DFT results

SnPtSe4 (C2/m), sheet, 3 layers; optB88-vdW; effective mass of electrons 0.45 m_e
orthorhombic PtRhSi$_{2}$Y (Cmme), calcium at the yttrium position (Ca$_{Y}$), 1/6 substitution; PET-OMAD-S (machine-learned potential); energy of substitution 0.77 eV
monoclinic FeH$_{2}$O$_{5}$P (C2/c), nitrogen at the oxygen position (N$_{O}$) (next to 2 H), doped with 10% nitrogen; r²SCAN+rVV10 (remark: not the ground state); net spin magnetization integrated over the cell 9 μ_B; max. atomic spin moment m$_{s}$ 3.825 μ_B
Mg2NiAg (Fm-3m); r2SCAN meta-GGA; near-Fermi-level density of states (DOS, window half-width ≈ 0.2 eV) 0.422 states/eV per atom; mean Fermi velocity ⟨v$_{F}$⟩ 8.135 10⁵ m/s
tetragonal Hf$_{3}$Ir$_{2}$Mn (P4/mmm), neutral interstitial boron atom (B$_{i}$), periodic cell with 24 atoms; r2SCAN meta-GGA; maximum atomic displacement in the host lattice 0.213 Å
orthorhombic AgAu (Imma), (001) face, 16.2 Å thick; DFT (PBEsol); near-Fermi-level density of states (DOS, window half-width ≈ 0.2 eV) 0.293 states/eV per atom
monoclinic Ge$_{4}$Si$_{5}$Sn$_{3}$ (Pm), phosphorus at the germanium position (P$_{Ge}$) (next to 2 Ge and 2 Si), 1/8 substitution; DFT-LDA; near-Fermi-level density of states (DOS, window half-width ≈ 0.4 eV) 0.139 states/eV per atom
rhombohedral Bi$_{2}$O$_{4}$Sr (R$\bar{3}$m), isolated sheet, 1 monolayer; rev-vdW-DF2; electron affinity 1.73 eV
trigonal SbTe (P$\bar{3}$m1), arsenic at the antimony position (As$_{Sb}$) (site 1 of 3), 1/24 substitution; r²SCAN+D3(BJ); energy of substitution 0.43 eV
Hf2NbMo3 (R-3m); MS-PBEl; near-Fermi-level density of states (DOS, window half-width ≈ 0.4 eV) 0.710 states/eV per atom
hexagonal C$_{2}$CuGaNb$_{4}$ (P$\bar{6}$m2), (11$\bar{2}$0) face, 4.7 Å thick; HSE12s (remark: doubtful: it includes the strain energy of another functional's geometry); surface energy σ 2.60 J/m²
tetragonal GaInLaY (P4mm), neutral lanthanum on the yttrium site (La$_{Y}$), periodic cell with 32 atoms; DFT (PBEsol); near-Fermi-level density of states (DOS, window half-width ≈ 0.4 eV) 0.631 states/eV per atom
tetragonal In$_{2}$LaPd$_{9}$ (P4/mmm), neutral lanthanum on the indium site (La$_{In}$), periodic cell with 24 atoms; SG4; near-Fermi-level density of states (DOS, window half-width ≈ 0.4 eV) 0.556 states/eV per atom
Zr3Nb3Au2 (R32); optB88-vdW (remark: doubtful: it includes the strain energy of another functional's geometry); ΔH$_{f}$ -0.25 eV per atom
hexagonal GaMg$_{2}$Rh (P6$_{3}$/mmc), neutral gallium on the rhodium site (Ga$_{Rh}$), supercell size: 32 atoms, reference: pure elements; DFT (PBEsol); formation enthalpy 0.55 eV
trigonal Mn$_{2}$Rh$_{3}$Sb (P$\bar{3}$m1), (10$\bar{1}$0) face, 7.5 Å thick; r2SCAN meta-GGA; net magnetization 1.46 μB/atom
trigonal Mg$_{3}$S$_{4}$Se$_{2}$Zn$_{3}$ (P3m1); MN12-SX; calculated largest energy gap near the Fermi level 3.006 eV; calculated gap between the highest occupied and lowest unoccupied levels 3.006 eV
NbWGeSi3 (P4mm), W_{Nb}^{0}, supercell size: 24 atoms, reference: pure elements; DFT-LDA (remark: doubtful: it includes the strain energy of another functional's geometry); formation enthalpy 0.66 eV
rhombohedral B$_{3}$N$_{6}$NaPb$_{3}$Sr (R$\bar{3}$m); HSE06 hybrid DFT (remark: doubtful: the cell and its end members may not have kept one structure); mixing energy relative to NaSr$_{4}$B$_{3}$N$_{6}$ and NaPb$_{4}$B$_{3}$N$_{6}$ in the Im$\bar{3}$m structure -6.113 meV/atom
orthorhombic BiSc$_{4}$Te$_{3}$ (Cmmm); LAK (remark: doubtful: it includes the strain energy of another functional's geometry); ΔH$_{f}$ -0.92 eV per atom
trigonal Co$_{3}$Ir$_{2}$Rh (P3m1), (11$\bar{2}$0) face, 5.3 Å thick; r2SCAN meta-GGA; near-Fermi-level density of states (DOS, window half-width ≈ 0.2 eV) 1.014 states/eV per atom; DOS spin polarization near E$_{F}$ -23.58 %; max. atomic spin moment m$_{s}$ 2.158 μ_B
α-OSn (P4/nmm), phosphorus at the tin position (P$_{Sn}$), 1/16 substitution; r²SCAN+rVV10; energy of substitution 1.30 eV
tetragonal Al$_{8}$Co$_{4}$NiPtRu$_{2}$ (I4/mmm); r2SCAN meta-GGA; near-Fermi-level density of states (DOS, window half-width ≈ 0.4 eV) 0.358 states/eV per atom; G$_{H}$ 112.0 GPa; polycrystalline Young's modulus (Hill) 283.3 GPa; highest phonon frequency at q = 0 for the cell used in the calculation 455.2 cm^-1; mixing energy relative to RuCo$_{2}$NiAl$_{4}$ and RuCo$_{2}$PtAl$_{4}$ in the P4/mmm structure 1.672 meV/atom; Poisson's ratio (Hill) 0.264
tetragonal Ge$_{3}$Si$_{2}$ (I$\bar{4}$m2), neutral silicon monovacancy (V$_{Si}$) (site 2 of 2), periodic cell with 30 atoms; r2SCAN meta-GGA; average displacement of first-nearest-neighbor atoms away from the defect site -0.125 Å; maximum atomic displacement in the host lattice 0.139 Å
WPtCu (P4/nmm); HSE06 hybrid DFT; calculated bandgap energy 0.00 eV
cubic perovskite BaMoO3 (Pm-3m), Ti substituting for Ba, 1 in 8; r²SCAN+D3(BJ)-ATM (remark: doubtful: the cell's symmetry or starting geometry may have kept it from a lower structure); near-Fermi-level density of states (DOS, window half-width ≈ 0.4 eV) 0.374 states/eV per atom; DOS spin polarization near E$_{F}$ 0.87 %; net spin magnetization integrated over the cell 2.037 μ_B; max. atomic spin moment m$_{s}$ 1.803 μ_B
Sc4STe5 (C2/m); r²SCAN+SOC; near-Fermi-level density of states (DOS, window half-width ≈ 0.2 eV) 0.167 states/eV per atom
monoclinic BW (P2$_{1}$/m); AM05; near-Fermi-level density of states (DOS, window half-width ≈ 0.4 eV) 0.381 states/eV per atom
rhombohedral NiO$_{8}$Pt$_{3}$ (R$\bar{3}$m), isolated sheet, 1 monolayer; DFT (PBEsol); hole effective mass (harmonic mean over directions) 3.454 m_e
rhombohedral AlGa$_{2}$N$_{5}$Sc$_{2}$ (R3m), neutral gallium on the scandium site (Ga$_{Sc}$) (site 1 of 2), periodic cell with 40 atoms; DFT (PBEsol); calculated largest energy gap near the Fermi level 1.386 eV; calculated gap between the highest occupied and lowest unoccupied levels 1.386 eV
orthorhombic MnN$_{4}$PZn$_{2}$ (Fmm2), aluminum at the zinc position (Al$_{Zn}$), 1/8 substitution; DFT-LDA (remark: doubtful); net spin magnetization integrated over the cell 0.005 μ_B; max. atomic spin moment m$_{s}$ 3.779 μ_B
AgSeO3 (P21/m), sheet, 2 layers; vdW-DF2; vacuum work function 6.26 eV